First-principles data

Within B3LYP-D4/C-PCM, the first activated complex formed as H3PO4 breaks the Si–N bond of Si(NH2)(OH)2–N(SiH3)2 (a cluster mimicking silicon nitride) in aqueous medium (3 further explicit waters, etchant at 1 mol/L, associative path; at this point: Si-O forms) is found to have a Si–N_LG distance (LG: leaving group) of 1.710 Å, a modulus of the imaginary frequency ωi of 70 1/cm, an incipient Si–O bond length of 2.484 Å and an angle of the bond being formed to the leaving-group bond of 85 °.
Within B3LYP-D4/C-PCM, the second saddle point on the pathway for aqueous-phase Si–N cleavage by HF in a Si(NHSiH3)2F–NHSiH3 cluster representing silicon nitride (3 further explicit waters, etchant at 1 mol/L, associative path; at this point: H transfer) is found to have a Si–N_LG distance (LG: leaving group) of 1.805 Å and a modulus of the imaginary frequency ωi of 506 1/cm.
the fifth transition state in the aqueous cleavage of the Si-N bond of Si(NH2)2F-NHSiH3 (a cluster model of silicon nitride) by NH3 (3 further explicit waters, etchant at 1 mol/L, associative path; at this point: H transfer) was studied in B3LYP-D4/C-PCM, where its Si–N_LG distance (LG: leaving group) equals 1.996 Å and its modulus of the imaginary frequency ωi equals 1040 1/cm.
Within B3LYP-D4/C-PCM, the fourth intermediate in the aqueous cleavage of the Si-N bond of Si(NH2)2F-NHSiH3 (a cluster model of silicon nitride) by NH2O⁻ (3 further explicit waters, etchant at 1 mol/L, associative path; at this point: adduct) is found to have a Si–N_LG distance (LG: leaving group) of 1.978 Å.
the first transition state in the aqueous cleavage of the Si-N bond of Si(NHSiH3)(OSiH3)(OH)-NHSiH3 (a cluster model of silicon oxynitride) by HF2⁻ (3 further explicit waters, etchant at 1 mol/L, associative path; at this point: Si-F forms) was studied in B3LYP-D4/C-PCM, where its Si–N_LG distance (LG: leaving group) equals 1.715 Å, its modulus of the imaginary frequency ωi equals 98 1/cm, its incipient Si–F bond length equals 2.283 Å and its angle of the bond being formed to the leaving-group bond equals 82 °.
Within B3LYP-D4/C-PCM, the first transition state in the aqueous cleavage of the Si-N bond of Si(NH2)3-NH2 (a cluster model of silicon nitride) by HF2⁻ with NH4⁺ (3 further explicit waters, etchant at 1 mol/L, its parts already together, associative path; at this point: Si-F forms) is found to have a Si–N_LG distance (LG: leaving group) of 1.691 Å, a modulus of the imaginary frequency ωi of 155 1/cm, an incipient Si–F bond length of 2.378 Å and an angle of the bond being formed to the leaving-group bond of 78 °.
Within B3LYP-D4/C-PCM, the first transition state in the aqueous cleavage of the Si-N bond of Si(OH)3-NH2 (a cluster model of silicon nitride) by water (helped by NH4⁺) (3 further explicit waters, etchant at 1 mol/L, associative path; at this point: Si-O forms and H transfer) is found to have a Si–N_LG distance (LG: leaving group) of 1.932 Å, a modulus of the imaginary frequency ωi of 786 1/cm, an incipient Si–O bond length of 2.004 Å and an angle of the bond being formed to the leaving-group bond of 173 °.
the third transition state for Si–N bond cleavage by aqueous HF2⁻ in the silicon nitride cluster model Si(NHSiH3)2(NH2)-NHSiH3 (3 further explicit waters, etchant at 1 mol/L, associative path; at this point: H transfer) was studied in B3LYP-D4/C-PCM, where its Si–N_LG distance (LG: leaving group) equals 1.999 Å and its modulus of the imaginary frequency ωi equals 663 1/cm.
the first transition state in the aqueous cleavage of the Si-N bond of Si(OH)2-NH in the ring Si(OH)2NH(SiH2NH)3 (a cluster model of silicon nitride) by water (3 further explicit waters, in pure water, associative path; at this point: Si-O forms) was studied in B3LYP-D4/C-PCM, where its Si–N_LG distance (LG: leaving group) equals 1.730 Å, its modulus of the imaginary frequency ωi equals 85 1/cm, its incipient Si–O bond length equals 2.336 Å and its angle of the bond being formed to the leaving-group bond equals 82 °.
Within ωB97X-D3(BJ), the transition state of the gas-phase reaction Si(CH3)3(N(CH3)2) + cyclo[OSiH2OSiH2OSiH2OSiH2] → Si(CH3)3(OSiH2OSiH2OSiH2OSiH2N(CH3)2) (singlet path; second reactant: a molecular model of a siloxane ring of four Si; surface modeled: silica) is found to have a breaking silicon–nitrogen bond distance of 1.99 Å, a breaking-bond Si-N MBO of 0.64, a breaking silicon–oxygen bond distance of 1.92 Å, a breaking-bond Si-O MBO of 0.58, a d(Si–O) of the forming bond of 1.93 Å and a Mayer's bond order for the nascent silicon-oxygen bond of 0.57.
the third transition state in the aqueous cleavage of the Si-N bond of Si(NHSiH3)2(NH2)-NHSiH3 (a cluster model of silicon nitride) by acid hydrolysis with H3O⁺ (3 further explicit waters, etchant at 1 mol/L, associative path; at this point: H transfer) was studied in B3LYP-D4/C-PCM, where its Si–N_LG distance (LG: leaving group) equals 1.812 Å and its modulus of the imaginary frequency ωi equals 658 1/cm.
Within B3LYP-D4/C-PCM, the first transition state of the Si-N bond-breaking wet-etch reaction of Si(NH2)2F-NH2 (SiN_x cluster model) with aqueous HF2⁻ (3 further explicit waters, etchant at 1 mol/L, associative path; at this point: Si-F forms) is found to have a Si–N_LG distance (LG: leaving group) of 1.685 Å, a modulus of the imaginary frequency ωi of 99 1/cm, an incipient Si–F bond length of 2.693 Å and an angle of the bond being formed to the leaving-group bond of 77 °.
the first intermediate in silicon nitride wet etching, modeled as aqueous Si-N hydrolysis of the Si(NHSiH3)3-NH2 cluster with assistance from H2SO4 (3 further explicit waters, etchant at 1 mol/L, its parts already together, associative path; at this point: adduct) was studied in B3LYP-D4/C-PCM, where its Si–N_LG distance (LG: leaving group) equals 1.990 Å, its interatomic distance between Si and O in the new bond equals 1.942 Å and its angle of the new bond relative to the bond to the leaving group equals 177 °.
Within B3LYP-D4/C-PCM, the first transition state of the Si-N bond-breaking wet-etch reaction of Si(NH2)F2-N(SiH3)2 (SiN_x cluster model) with aqueous OH⁻ (3 further explicit waters, etchant at 1 mol/L, associative path; at this point: Si-O forms and H transfer) is found to have a Si–N_LG distance (LG: leaving group) of 1.714 Å, a modulus of the imaginary frequency ωi of 88 1/cm, an incipient Si–O bond length of 2.540 Å and an angle of the bond being formed to the leaving-group bond of 86 °.
Within B3LYP-D4/C-PCM, the first activated complex formed as H3PO4 breaks the Si–N bond of Si(NH2)2(OH)–N(SiH3)2 (a cluster mimicking silicon nitride) in aqueous medium (3 further explicit waters, etchant at 1 mol/L, associative path; at this point: Si-O forms) is found to have a Si–N_LG distance (LG: leaving group) of 1.717 Å, a modulus of the imaginary frequency ωi of 57 1/cm, an incipient Si–O bond length of 2.569 Å and an angle of the bond being formed to the leaving-group bond of 83 °.
Within B3LYP-D4/C-PCM, the fourth intermediate in the aqueous cleavage of the Si-N bond of Si(NH2)2F-NHSiH3 (a cluster model of silicon nitride) by water (2 further explicit waters, in pure water, associative path; at this point: adduct) is found to have a Si–N_LG distance (LG: leaving group) of 2.023 Å, an interatomic distance between Si and O in the new bond of 1.595 Å and an angle of the new bond relative to the bond to the leaving group of 92 °.
Within B3LYP-D4/C-PCM, the first intermediate in the aqueous cleavage of the Si-N bond of Si(NH2)2F-NHSiH3 (a cluster model of silicon nitride) by HO2⁻ (keeping its O-O bond) (3 further explicit waters, etchant at 1 mol/L, associative path; at this point: adduct) is found to have a Si–N_LG distance (LG: leaving group) of 1.752 Å, an interatomic distance between Si and O in the new bond of 1.839 Å and an angle of the new bond relative to the bond to the leaving group of 86 °.
the first transition state in the aqueous cleavage of the Si-N bond of Si(OH)2-NH in the ring Si(OH)2NH(SiH2NH)2 (a cluster model of silicon nitride) by H3PO4 (3 further explicit waters, etchant at 1 mol/L, associative path; at this point: Si-O forms) was studied in B3LYP-D4/C-PCM, where its Si–N_LG distance (LG: leaving group) equals 1.710 Å, its modulus of the imaginary frequency ωi equals 55 1/cm, its incipient Si–O bond length equals 2.517 Å and its angle of the bond being formed to the leaving-group bond equals 84 °.
the intermediate in the aqueous cleavage of the Si-N bond of Si(NHSiH3)(OSiH3)(OH)-NHSiH3 (a cluster model of silicon oxynitride) by H3PO4 (3 further explicit waters, etchant at 1 mol/L, associative path; at this point: adduct) was studied in B3LYP-D4/C-PCM, where its Si–N_LG distance (LG: leaving group) equals 2.010 Å.
the first intermediate in the aqueous cleavage of the Si-N bond of Si(NH2)(OH)2-NHSiH3 (a cluster model of silicon nitride) by water (3 further explicit waters, in pure water, associative path; at this point: adduct) was studied in B3LYP-D4/C-PCM, where its Si–N_LG distance (LG: leaving group) equals 1.737 Å.
the third intermediate in the aqueous cleavage of the Si-N bond of Si(CH3)(NH2)2-NHSiH3 (a cluster model of SiCN) by acid hydrolysis with H3O⁺ (3 further explicit waters, etchant at 1 mol/L, associative path; at this point: adduct) was studied in B3LYP-D4/C-PCM, where its Si–N_LG distance (LG: leaving group) equals 2.052 Å, its interatomic distance between Si and O in the new bond equals 1.659 Å and its angle of the new bond relative to the bond to the leaving group equals 85 °.
Within B3LYP-D4/C-PCM, the fourth intermediate in the aqueous cleavage of the Si-N bond of Si(NH2)3-NH2 (a cluster model of silicon nitride) by HF with H3O⁺ (3 further explicit waters, etchant at 1 mol/L, its parts already together, associative path; at this point: adduct) is found to have a Si–N_LG distance (LG: leaving group) of 1.690 Å, an interatomic distance between Si and O in the new bond of 1.639 Å and an angle of the new bond relative to the bond to the leaving group of 125 °.
the third transition state for H2SO4-assisted hydrolysis of the Si–N bond in the silicon nitride cluster model Si(NH2)3-NH2 in aqueous solution (3 further explicit waters, etchant at 1 mol/L, its parts already together, associative path; at this point: 2 H transfers) was studied in B3LYP-D4/C-PCM, where its Si–N_LG distance (LG: leaving group) equals 1.957 Å and its modulus of the imaginary frequency ωi equals 405 1/cm.
Within B3LYP-D4/C-PCM, the third transition state in the aqueous cleavage of the Si-N bond of Si(SiH3)(NH2)2-NHSiH3 (a cluster model of silicon-rich nitride) by water (3 further explicit waters, in pure water, associative path; at this point: H transfer) is found to have a Si–N_LG distance (LG: leaving group) of 2.061 Å and a modulus of the imaginary frequency ωi of 792 1/cm.